YSc₄N₅ in R-3m, No. 166 by TASK → computed excess of the least direct gap over the band gap in TASK 0.87 eV
AlBPN in R3m, No. 160 by TASK → computed excess of the least direct gap over the band gap in TASK 1.19 eV
reidite (ZrSiO₄) by TASK → computed excess of the least direct gap over the band gap in TASK 0.06 eV
BeWN₂ in R3m, No. 160 by TASK → computed excess of the least direct gap over the band gap in TASK 0.12 eV
Ba₂MoO₃F₄ in Cc, No. 9 by TASK → computed excess of the least direct gap over the band gap in TASK 0.00 eV
YPtAlO₅ in Pbam, No. 55 by TASK → computed excess of the least direct gap over the band gap in TASK 0.00 eV
BeGeB2N4 in I-4 by TASK → computed excess of the least direct gap over the band gap in TASK 0.00 eV
Lu2ZnGa2O7 in P63mc by TASK → computed excess of the least direct gap over the band gap in TASK 0.00 eV